Computed values

Formula & Case & Method & Bader charge of Hf (one atom 3.7 Å from the defect's centre) [e] & Bader charge of O (one atom 3.8 Å from the defect's centre) [e] & Bader charge of O (one atom 3.9 Å from the defect's centre) [e] & Bader charge of O (one atom 5.7 Å from the defect's centre) [e] \\
\hline
m-hafnium oxide & O self-interstitial neighboring S on the O site (O_i–S_O), O site (3 × Hf, 2.04–2.14 Å), q = -2 & r2SCAN & 2.62 & -1.35 & -1.28 & -1.35 \\